First-principles data

With DFT-PBEsol, we obtain for the Li2BaSrBi2 (11-20) surface (space group P-3m1, no. 164) (thickness t = 4.9 Å) an E_vac − E_CBM of 2.6 eV.
With DFT-HSE06, we obtain for the point defect Sn_{Si}^{×} (site 1 of 3) in SnSi7Ge8 (space group P3m1, no. 156) (supercell of 32 atoms) a calculated largest Eg near the Fermi energy of 0.640 eV and a calculated energy of the lowest unoccupied state relative to the highest occupied state of 0.640 eV.
Calculations on the point defect V_{O}^{×} in CuCo2O4 spinel (supercell of 28 atoms) with r²SCAN+rVV10 yield a N(E) within ~0.4 eV of EF of 0.582 states/eV per atom, a spin polarization near EF of -38.23 %, a total spin magnetic moment of the cell of 1.989 μB and a highest spin magnetic moment among all atomic sites of 0.419 μB.
Calculations on YMn2PN (space group Cmcm, no. 63) with PBEsol+SOC yield a calculated bandgap energy of 0.0 eV.
With r²SCAN+SOC, we obtain for CsNa2Bi (space group P-3m1, no. 164) a calculated energy of the lowest unoccupied state relative to the highest occupied state of 0.000 eV.
With DFT-PBEsol, we obtain for the point defect Zr_{Sc} in La3ScZn4 (space group P4/mmm, no. 123) (1 of 4 replaced) a N(E) within ~0.4 eV of EF of 0.975 states/eV per atom.
Calculations on Sc3VRu4 (space group P4/mmm, no. 123) with DFT-r2SCAN yield a N(E) within ~0.4 eV of EF of 0.539 states/eV per atom.
Calculations on the point defect V_{Si}^{×} in Sr2SiS4 (space group Ama2, no. 40) (supercell of 28 atoms) with DFT-HSE06 yield an average outward displacement of the defect's nearest neighbors of -0.376 angstrom and a maximum host-atom displacement Δr_max of 2.382 angstrom.
With DFT-PBEsol, we obtain for Sn2GeSi3C2 (space group Pmm2, no. 25) a volume of 18 Å3/atom.
Calculations on a (010) surface slab of Ni2SnSb (about 10 Å thick, orientation given in the ordered crystal's axes, with gold in place of the outermost tin) with DFT (LDA) yield a WF of 4.9 eV.
With HSE12s+SOC, we obtain for a (001) surface slab of ThC (≈8 Å thick, Th → Nb substitution at the outermost Th sites) a calculated bandgap energy of 0.0 eV.
With r²SCAN+D3(BJ), we obtain for AlIn3O6 (space group Imm2, no. 44) (remark: doubtful: it includes the strain energy of another functional's geometry) a ΔHf of -2.0 eV per atom.
Calculations on MgTaIr2 (space group P4/mmm) with LAK yield a N(E) within ~0.4 eV of EF of 0.477 states/eV per atom.
Calculations on the point defect Ge_{Ga} in D03 Fe3Ga (1 of 8 replaced) with PBEsol+DMFT yield a maximum dynamically screened moment of a d shell in the paramagnetic state of 2.370 μB and a maximum equal-time d-shell moment of 2.642 μB.
With PET-OMat-S (machine-learned potential), we obtain for Ru2CoNiGe4 (space group Cm, no. 8) (remark: without LO-TO splitting) a highest optical phonon frequency at Γ of 296 1/cm.
Calculations on the point defect V_{Ni}^{×} (site 1 of 3) in Ru2CoNi3Al6 (space group P3m1, no. 156) (supercell of 36 atoms) with vdW-DF2 yield a N(E) within ~0.4 eV of EF of 0.434 states/eV per atom.
With DFT-PBEsol, we obtain for Cu substituting for Ni (next to 4 Mn and 8 Ni) in Mn2Fe2Ni3 (space group I4mm) (6.67% Cu) (remark: doubtful) a lattice parameter along the a axis of 2.445 angstrom, a c-axis lattice parameter of 24.60 angstrom, an avg. dopant–NN distance (12 neighbors) of 2.489 angstrom and a change in cell volume per atom of 0.873 %.
Calculations on ZnAg5Nb2S8 (space group C222, no. 21) (widely separated impurity pair) with HISS yield a calculated largest Eg near the Fermi energy of 1.355 eV, a calculated energy of the lowest unoccupied state relative to the highest occupied state of 0.670 eV, a total spin magnetic moment of the cell of 2 μB and a highest spin magnetic moment among all atomic sites of 0.333 μB.
Calculations on Ga substituting for Ni in PdNiGe (space group P4/nmm) (1 in 8) with PET-OMat-S (machine-learned potential) yield an energy of substitution of 1.5 eV.
With DFT-PBEsol, we obtain for Si substituting for C in RbCrC2O6 (space group R-3) (1 in 8) an energy of substitution of -2.1 eV.
Calculations on the point defect Ge_{P} (site 2 of 3) in GaAl5P6 (space group P31m, no. 157) (1 of 18 replaced) with TASK yield a calculated largest Eg near the Fermi energy of 2.159 eV and a calculated energy of the lowest unoccupied state relative to the highest occupied state of 0.000 eV.
Calculations on Ru3RhAl8 (space group Immm, no. 71) with BEEF-vdW yield a N(E) within ~0.4 eV of EF of 0.349 states/eV per atom and a ΔE_mix vs. I4/mmm RuAl2 and I4/mmm RhAl2 of 15.63 meV atom⁻¹.
With r²SCAN+D3(BJ), we obtain for a neutral H interstitial in AgBiW2O8 (space group C2/m) (24-atom cell) (remark: doubtful: the result may have an error that comes from the set-up or the analysis) a highest spin magnetic moment among all atomic sites of 0.392 μB.
Calculations on the (001) surface of Ti4Pd (space group I4/mmm) (8.5 Å film) with r²SCAN+SOC yield a N(E) within ~0.2 eV of EF of 1.120 states/eV per atom.
Calculations on the MgZn2N2 (10-11) surface (space group P-3m1, no. 164) (thickness t = 12.8 Å) with DFT-PBEsol yield an ionization potential (IP) of 4.0 eV.
With BLYP, we obtain for YbPdBi (space group F-43m) a N(E) within ~0.2 eV of EF of 0.783 states/eV per atom and an average electron speed at the Fermi level of 4.175 10⁵ m/s.
Calculations on a neutral Ge vacancy in InSbGeTe4 (space group R3m) (28-atom cell, from the pure elements) with DFT-HSE06 (remark: doubtful: it includes the strain energy of another functional's geometry) yield an energy of formation of 0.8 eV.
With DFT-r2SCAN, we obtain for LaPtPdAl2 (space group P4/nmm, no. 129) a N(E) within ~0.4 eV of EF of 0.652 states/eV per atom.
With PET-OMAD-S (machine-learned potential), we obtain for the point defect Si_{In} (site 7 of 7) in In7P2As4Sb (space group Cm, no. 8) (1 of 21 replaced) an energy of substitution of 0.6 eV.
Calculations on D019 MoCo3 (space group P63/mmc, no. 194) with PBEsol+DMFT yield a maximum dynamically screened moment of a d shell in the paramagnetic state of 0.238 μB and a maximum equal-time d-shell moment of 1.767 μB.
Experiment gives Ni3Al (L12, Pm-3m) a saturation moment per atom of 0.0575 μB. With DFT-PBEsol, we obtain for D019 Ni3Al a magnetization M of 0.1 μB per atom.
With DFT (LDA), we obtain for AgInTeS (space group I212121) (remark: doubtful: it includes the strain energy of another functional's geometry) a ΔHf of -0.3 eV per atom.